{"formula": "Ag5Au6Zn", "sg": "#65", "xc": "r²SCAN", "reflectance at 450 nm [%]": 43, "reflectance at 550 nm [%]": 85, "reflectance at 633 nm [%]": 91, "reflectance at 650 nm [%]": 92}
{"formula": "Ac2Ga2S", "sg": "#166", "xc": "r2SCAN+rVV10", "reflectance at 450 nm [%]": 39, "reflectance at 550 nm [%]": 45, "reflectance at 633 nm [%]": 46, "reflectance at 650 nm [%]": 46}
{"formula": "DyCu4In", "sg": "#216", "xc": "r²SCAN", "reflectance at 450 nm [%]": 62, "reflectance at 550 nm [%]": 70, "reflectance at 633 nm [%]": 73, "reflectance at 650 nm [%]": 73}
{"formula": "Co4IrGa5", "sg": "#123", "xc": "r²SCAN", "reflectance at 450 nm [%]": 43, "reflectance at 550 nm [%]": 48, "reflectance at 633 nm [%]": 48, "reflectance at 650 nm [%]": 49}
{"formula": "Y3CBi", "sg": "#221", "xc": "r²SCAN", "reflectance at 450 nm [%]": 32, "reflectance at 550 nm [%]": 28, "reflectance at 633 nm [%]": 39, "reflectance at 650 nm [%]": 43}
{"formula": "Mn2Co4GaAl", "sg": "#123", "xc": "r²SCAN", "reflectance at 450 nm [%]": 56, "reflectance at 550 nm [%]": 48, "reflectance at 633 nm [%]": 45, "reflectance at 650 nm [%]": 45}
{"formula": "BaNiGa3", "sg": "#107", "xc": "r²SCAN", "reflectance at 450 nm [%]": 48, "reflectance at 550 nm [%]": 52, "reflectance at 633 nm [%]": 59, "reflectance at 650 nm [%]": 61}
{"formula": "SrPdGa", "sg": "#62", "xc": "r²SCAN", "reflectance at 450 nm [%]": 48, "reflectance at 550 nm [%]": 59, "reflectance at 633 nm [%]": 56, "reflectance at 650 nm [%]": 56}
{"formula": "La3N2", "sg": "#164", "xc": "r2SCAN+rVV10", "reflectance at 450 nm [%]": 22, "reflectance at 550 nm [%]": 21, "reflectance at 633 nm [%]": 38, "reflectance at 650 nm [%]": 40}
{"formula": "D022 HfGa3", "sg": "I4/mmm", "xc": "r²SCAN", "reflectance at 450 nm [%]": 62, "reflectance at 550 nm [%]": 57, "reflectance at 633 nm [%]": 52, "reflectance at 650 nm [%]": 52}
{"formula": "SrMgGa3", "sg": "I-4m2", "xc": "r²SCAN", "reflectance at 450 nm [%]": 58, "reflectance at 550 nm [%]": 58, "reflectance at 633 nm [%]": 57, "reflectance at 650 nm [%]": 56}
{"formula": "SrPd6As4", "sg": "P-6m2", "xc": "r²SCAN", "reflectance at 450 nm [%]": 40, "reflectance at 550 nm [%]": 47, "reflectance at 633 nm [%]": 55, "reflectance at 650 nm [%]": 56}